Calculated properties

Task: estimate the r²SCAN result for La2MnZrS6 (P21/c).
Answer: ΔE_f -2.05 eV atom⁻¹

Q: What does r²SCAN give for NaAlOS (Pmc21)?
A: The ΔE_f is -2.14 eV atom⁻¹.

Task: estimate the r²SCAN result for NaRa2PuO6 (Fm-3m).
Answer: ΔE_f -2.75 eV atom⁻¹

Q: What does r2SCAN+rVV10 give for RaInP (Pnma)?
A: The ΔE_f is -0.86 eV atom⁻¹.

Task: estimate the r²SCAN result for MgPd6Ga5 (Cmmm).
Answer: ΔE_f -0.62 eV atom⁻¹

Q: What does r2SCAN+U give for NiPa4O10 (P-1)?
A: The ΔE_f is -3.56 eV atom⁻¹.

Q: What does r2SCAN+rVV10 give for AgAl5Te8 (C2)?
A: The ΔE_f is -0.49 eV atom⁻¹.

Task: estimate the r²SCAN result for Rh3PtB2 (Pm).
Answer: ΔE_f -0.33 eV atom⁻¹